Simulation summary

With r²SCAN ΔSCF on r²SCAN+rVV10 geometries, we obtain for an O atom (in C5H10O2; bonded to C, and to Si of the surface) of reacted tBuCOOH (turned into C6H13O2 (with CH3 from the slab, on Si)) on amorphous SiO2 with 4.1 Si-CH3 per nm² (coverage 0.69 per nm²) (remark: not checked against measurements; one small patch, and a learned potential made the glass; other products may be lower) a core-level O 1s binding-energy shift (relative to O bonded to C in gaseous tBuCOOH) of -1.05 eV, an initial-state part of the O 1s shift (relative to O bonded to C in gaseous tBuCOOH) of 0.10 eV and a final-state (screening) part of the O 1s shift (relative to O bonded to C in gaseous tBuCOOH) of -1.15 eV.
Calculations on an O atom (neighbours Zn at 1.95 Å (which has 3 O), Zn at 1.95 Å (4 O), In at 2.08 Å (5 O); 3.38 Å from the defect) at an O vacancy (charge 0; the missing O was bonded to 1 In, 1 Ga and 2 Zn; nearest metals In at 1.9 Å, Zn at 2.0 Å, Zn at 2.2 Å, Ga at 2.3 Å and Zn at 3.6 Å) in amorphous InGaZnO4 of low density (5.53 g/cm³) with HSE06 ΔSCF on r²SCAN geometries (remark: not checked against measurements; a learned potential made the glass) yield a core-level O 1s binding-energy shift (relative to its element's mean in the defect-free film) of -0.98 eV.
With HSE06 ΔSCF on r²SCAN geometries, we obtain for a substitutional palladium impurity at the hafnium site in baddeleyite-type HfO2 (charge 0, atom: O with 1 Pd at 1.96 Å and 2 Hf at 2.07 to 2.10 Å, 2.0 Å from the defect) (remark: such values missed their lab check) a core-level O 1s binding-energy shift (relative to the same site in the perfect crystal) of 0.53 eV and a core-level O 1s binding-energy shift (relative to the mean over O's sites in the perfect crystal) of 0.27 eV.
Calculations on an O atom (neighbours Zn at 1.94 Å (which has 4 O), In at 2.07 Å (5 O), In at 2.11 Å (5 O); 2.54 Å from the defect) at interstitial H (charge -1; as H on metal; nearest metals Ga at 1.6 Å, In at 2.2 Å, Zn at 2.5 Å, In at 3.4 Å and Ga at 3.5 Å) in amorphous multicomponent oxide with In, Ga and Zn cations in a mole ratio of 1:1:4 with LAK ΔSCF on r²SCAN geometries (remark: not checked against measurements; a learned potential made the glass; usually not the lowest form at this charge; includes a lasting rearrangement of the glass; without the cell's charged background, about 0.2 eV higher per unit of positive charge) yield a core-level O 1s binding-energy shift (relative to its element's mean in the defect-free film) of -0.59 eV.
Calculations on an O atom (of a hydroxyl; neighbours In at 2.15 Å (which has 6 O), In at 2.16 Å (5 O), In at 2.64 Å (6 O); H at 0.970 Å; 0.97 Å from the defect) at interstitial H (charge +1; as a hydroxyl; nearest metals In at 2.5 Å, In at 2.6 Å, In at 2.9 Å, In at 3.2 Å and Zn at 3.2 Å) in amorphous In-Zn oxide (In:Zn = 1:1) with r²SCAN ΔSCF (remark: a learned potential made the glass; includes a lasting rearrangement of the glass; without the cell's charged background, about 0.2 eV higher per unit of positive charge) yield a core-level O 1s binding-energy shift (relative to its element's mean in the defect-free film) of 2.15 eV.
With PBEsol ΔSCF on r²SCAN+rVV10 geometries, we obtain for an O atom (bonded to Ru) of intact adsorbed RuO4 on Ru(0001) with one hcp-bound O atom per four top-layer Ru atoms (2×2 periodicity) (coverage 0.99 per nm²) (remark: not checked against measurements; partly dissociated, with a bond stretched by over 18%; at best metastable, as a reacted form is lower) a core-level O 1s binding-energy shift (relative to O bonded to Ru in gaseous RuO4, after adding the adsorbate-free surface's work function) of -4.23 eV.
With LAK ΔSCF on r²SCAN geometries, we obtain for an O atom (of a hydroxyl; neighbours Ga at 1.88 Å (which has 4 O), Ga at 2.08 Å (5 O); H at 0.977 Å; 0.98 Å from the defect) at interstitial H (charge +1; as a hydroxyl; nearest metals Ga at 2.4 Å, Ga at 2.5 Å, Ga at 2.5 Å, Ga at 2.7 Å and Ga at 2.8 Å) in Ga2O3 (amorphous) (remark: a learned potential made the glass; without the cell's charged background, about 0.2 eV higher per unit of positive charge) a core-level O 1s binding-energy shift (relative to its element's mean in the defect-free film) of 1.02 eV.
Calculations on an O atom (bonded to 1 H at 0.97 Å, 1 Al at 1.96 Å and 2 In at 2.19 to 2.46 Å; bonded to the added H; 0.5 Å into the amorphous Al2O3 from the interface) at interstitial H (charge +1; 1.2 Å into the amorphous Al2O3 from the interface) in a stack of amorphous Al2O3 on amorphous In3GaZn2O8 with PBEsol ΔSCF on HSE06 geometries (remark: atoms' shifts narrowly missed their lab check; one small model of the interface; includes a wider rearrangement of the stack) yield a core-level O 1s binding-energy shift (relative to the same atom without the defect) of 1.92 eV, an initial-state part of the O 1s shift (relative to the same atom without the defect) of 1.26 eV and a final-state (screening) part of the O 1s shift (relative to the same atom without the defect) of 0.66 eV.
With PBEsol ΔSCF on HSE06 geometries, we obtain for an O atom (bonded to 3 Si at 1.75 to 1.92 Å; 2.6 Å from the defect's centre; 1.6 Å into the Si from the interface) at interstitial H (charge +1; 0.4 Å into the amorphous SiO2 from the interface) in a stack of SiO2 on Si(001) under 1.5% biaxial tension (remark: atoms' shifts narrowly missed their lab check; one small model of the interface; includes a wider rearrangement of the stack; a final state kept from drawing electrons into an empty level) a core-level O 1s binding-energy shift (relative to the same atom without the defect) of 1.83 eV, an initial-state part of the O 1s shift (relative to the same atom without the defect) of 2.39 eV and a final-state (screening) part of the O 1s shift (relative to the same atom without the defect) of -0.56 eV.
With PBEsol ΔSCF on r²SCAN+rVV10 geometries, we obtain for an O atom (bonded to C, and to 2 Mo of the surface) of intact adsorbed tricarbonyl(2,3-dimethylbutadiene)ruthenium on Mo(110)-(2×1) with 0.5 ML of O in threefold hollow sites (coverage 0.89 per nm²) (remark: not checked against measurements; at best metastable, as a reacted form is lower) a core-level O 1s binding-energy shift (relative to O bonded to C in gaseous Ru(dmbd)(CO)3, after adding the adsorbate-free surface's work function) of -2.55 eV.
With r²SCAN ΔSCF, we obtain for an O atom (neighbours Ga at 1.85 Å (which has 5 O), Ga at 1.89 Å (5 O), Ga at 1.89 Å (5 O); 3.82 Å from the defect) at an O vacancy holding one H (charge -1; as H on metal; the missing O was bonded to 2 Ga and 1 Zn; nearest metals Ga at 1.2 Å, Ga at 1.8 Å, Zn at 2.5 Å, Ga at 3.3 Å and Ga at 3.3 Å) in gallium zinc oxide (amorphous, 5 Ga per 1 Zn) (remark: not checked against measurements; a learned potential made the glass; metals trap two of the electrons, and in HSE06 such forms are almost never as stable as charge +1; without the cell's charged background, about 0.2 eV higher per unit of positive charge) a core-level O 1s binding-energy shift (relative to its element's mean in the defect-free film) of -0.22 eV.